Computed values

With r2SCAN+rVV10, we obtain for CsCoAmS3 (Cmcm) a states at the Fermi level per eV per atom of its element (Co 3d) of 0.52, a states at the Fermi level per eV per atom of its element (Am 6d) of 0.093, a states at the Fermi level per eV per atom of its element (Am 5f) of 1.30 and a states at the Fermi level per eV per atom of its element (S 3p) of 0.12.
Calculations on YTi2Pt9 (P4/mmm) with r2SCAN yield a states at the Fermi level per eV per atom of its element (Y 4d) of 0.042, a states at the Fermi level per eV per atom of its element (Ti 3d) of 0.13 and a states at the Fermi level per eV per atom of its element (Pt 5d) of 0.37.
Calculations on GaSbS (Cmc2_1) with r2SCAN+rVV10 yield a states at the Fermi level per eV per atom of its element (Ga 4s) of 0.006, a states at the Fermi level per eV per atom of its element (Ga 4p) of 0.019, a states at the Fermi level per eV per atom of its element (Sb 5s) of 0.047, a states at the Fermi level per eV per atom of its element (Sb 5p) of 0.33 and a states at the Fermi level per eV per atom of its element (S 3p) of 0.015.
With r2SCAN, we obtain for SrPt2Si2 (P4/nmm) a states at the Fermi level per eV per atom of its element (Sr 4d) of 0.40, a states at the Fermi level per eV per atom of its element (Pt 5d) of 0.29 and a states at the Fermi level per eV per atom of its element (Si 3p) of 0.39.
With r2SCAN, we obtain for Ba3GaSb2O9 (P-3m1) a states at the Fermi level per eV per atom of its element (Ba 5d) of 0.001, a states at the Fermi level per eV per atom of its element (Ga 4s) of 0.032, a states at the Fermi level per eV per atom of its element (Ga 4p) of 0.022, a states at the Fermi level per eV per atom of its element (Sb 5s) of 0.13, a states at the Fermi level per eV per atom of its element (Sb 5p) of 0.025 and a states at the Fermi level per eV per atom of its element (O 2p) of 0.032.
Calculations on PrAgSb2 (P4/nmm) with r2SCAN+rVV10 yield a states at the Fermi level per eV per atom of its element (Pr 5d) of 0.17, a states at the Fermi level per eV per atom of its element (Ag 4d) of 0.041, a states at the Fermi level per eV per atom of its element (Sb 5s) of 0.022 and a states at the Fermi level per eV per atom of its element (Sb 5p) of 0.26.
With r2SCAN, we obtain for La4Ag (I4/mmm) a states at the Fermi level per eV per atom of its element (La 5d) of 0.81, a states at the Fermi level per eV per atom of its element (La 4f) of 0.093 and a states at the Fermi level per eV per atom of its element (Ag 4d) of 0.051.
With r2SCAN, we obtain for BaPtIn5 (P4/mmm) a states at the Fermi level per eV per atom of its element (Ba 5d) of 0.38, a states at the Fermi level per eV per atom of its element (Pt 5d) of 0.18, a states at the Fermi level per eV per atom of its element (In 5s) of 0.068 and a states at the Fermi level per eV per atom of its element (In 5p) of 0.29.
Calculations on Y2MgRu (P4/mmm) with r2SCAN yield a states at the Fermi level per eV per atom of its element (Y 4d) of 0.54 and a states at the Fermi level per eV per atom of its element (Ru 4d) of 0.41.
With r2SCAN, we obtain for Mg2Rh5ZnAs2 (P4/mbm) a states at the Fermi level per eV per atom of its element (Rh 4d) of 0.33, a states at the Fermi level per eV per atom of its element (Zn 3d) of 0.007, a states at the Fermi level per eV per atom of its element (As 4s) of 0.047 and a states at the Fermi level per eV per atom of its element (As 4p) of 0.16.
With r2SCAN, we obtain for Hf4CO (P2_1/c) a states at the Fermi level per eV per atom of its element (Hf 5d) of 0.39, a states at the Fermi level per eV per atom of its element (C 2p) of 0.10 and a states at the Fermi level per eV per atom of its element (O 2p) of 0.041.
With r2SCAN+rVV10, we obtain for La2Ga2Te (R-3m) a states at the Fermi level per eV per atom of its element (La 5d) of 0.43, a states at the Fermi level per eV per atom of its element (La 4f) of 0.045, a states at the Fermi level per eV per atom of its element (Ga 4s) of 0.006, a states at the Fermi level per eV per atom of its element (Ga 4p) of 0.11, a states at the Fermi level per eV per atom of its element (Te 5s) of 0.001 and a states at the Fermi level per eV per atom of its element (Te 5p) of 0.060.
With r2SCAN, we obtain for NbPt5Al (P4/mmm) a states at the Fermi level per eV per atom of its element (Nb 4d) of 0.84, a states at the Fermi level per eV per atom of its element (Pt 5d) of 0.085 and a states at the Fermi level per eV per atom of its element (Al 3p) of 0.083.
Calculations on Rh5Pt6Cu (Immm) with r2SCAN yield a states at the Fermi level per eV per atom of its element (Rh 4d) of 1.74, a states at the Fermi level per eV per atom of its element (Pt 5d) of 1.03 and a states at the Fermi level per eV per atom of its element (Cu 3d) of 0.36.
Calculations on Ca8Sn2Bi (C2/m) with r2SCAN yield a states at the Fermi level per eV per atom of its element (Ca 3d) of 0.33, a states at the Fermi level per eV per atom of its element (Sn 5s) of 0.007, a states at the Fermi level per eV per atom of its element (Sn 5p) of 0.058, a states at the Fermi level per eV per atom of its element (Bi 6s) of 0.005 and a states at the Fermi level per eV per atom of its element (Bi 6p) of 0.067.
With r2SCAN, we obtain for Pd5HgP (P4/mmm) a states at the Fermi level per eV per atom of its element (Pd 4d) of 0.25, a states at the Fermi level per eV per atom of its element (Hg 5d) of 0.049 and a states at the Fermi level per eV per atom of its element (P 3p) of 0.45.
With r2SCAN, we obtain for Ca3Pt2In3 (P-62m) a states at the Fermi level per eV per atom of its element (Ca 3d) of 0.41, a states at the Fermi level per eV per atom of its element (Pt 5d) of 0.31, a states at the Fermi level per eV per atom of its element (In 5s) of 0.044 and a states at the Fermi level per eV per atom of its element (In 5p) of 0.87.
With r2SCAN+U, we obtain for purple bronze TlMo6O17 a states at the Fermi level per eV per atom of its element (Tl 6s) of 0.00, a states at the Fermi level per eV per atom of its element (Tl 6p) of 0.001, a states at the Fermi level per eV per atom of its element (Mo 4d) of 0.12 and a states at the Fermi level per eV per atom of its element (O 2p) of 0.012.
With r2SCAN, we obtain for Ta5W (P4/mmm) a states at the Fermi level per eV per atom of its element (Ta 5d) of 0.86 and a states at the Fermi level per eV per atom of its element (W 5d) of 0.87.
Calculations on Ba3Th2UN6 (C2/m) with r2SCAN yield a states at the Fermi level per eV per atom of its element (Ba 5d) of 0.54, a states at the Fermi level per eV per atom of its element (Th 6d) of 0.16, a states at the Fermi level per eV per atom of its element (Th 5f) of 0.040, a states at the Fermi level per eV per atom of its element (U 6d) of 0.050, a states at the Fermi level per eV per atom of its element (U 5f) of 0.27 and a states at the Fermi level per eV per atom of its element (N 2p) of 0.019.
Calculations on WPd4Pt (P2/m) with r2SCAN yield a states at the Fermi level per eV per atom of its element (W 5d) of 0.96, a states at the Fermi level per eV per atom of its element (Pd 4d) of 0.54 and a states at the Fermi level per eV per atom of its element (Pt 5d) of 0.53.
With r2SCAN, we obtain for L12 LaPb3 (Pm-3m) a states at the Fermi level per eV per atom of its element (La 5d) of 0.60, a states at the Fermi level per eV per atom of its element (La 4f) of 0.26, a states at the Fermi level per eV per atom of its element (Pb 6s) of 0.083 and a states at the Fermi level per eV per atom of its element (Pb 6p) of 0.57.
Calculations on Fe2SnP (Pmmn) with r2SCAN yield a states at the Fermi level per eV per atom of its element (Fe 3d) of 0.67, a states at the Fermi level per eV per atom of its element (Sn 5s) of 0.041, a states at the Fermi level per eV per atom of its element (Sn 5p) of 0.20 and a states at the Fermi level per eV per atom of its element (P 3p) of 0.17.
With r2SCAN+rVV10, we obtain for Y8PdTe4Se3 (R-3m) a states at the Fermi level per eV per atom of its element (Y 4d) of 0.65, a states at the Fermi level per eV per atom of its element (Pd 4d) of 0.049, a states at the Fermi level per eV per atom of its element (Te 5s) of 0.004, a states at the Fermi level per eV per atom of its element (Te 5p) of 0.081 and a states at the Fermi level per eV per atom of its element (Se 4p) of 0.043.